Computed values

(101) surface of α-cristobalite SiO2 with 4.9 Q³ silanols/nm², band of the Si-O stretch of OH bonded to Hf and Si (one mode per cell) at the reacting site after the step O-HfCl3* + H → O-HfCl2* + HCl (earlier: HfCl4 binds at O-H and loses Cl as HCl), 1.6 nm² per periodic cell
functional: GGA-PBEsol
remark: such values missed their lab check in r2SCAN+rVV10; the product may have lower forms; less sure, as it couples to atoms that were held
harmonic wavenumber: 786 cm-1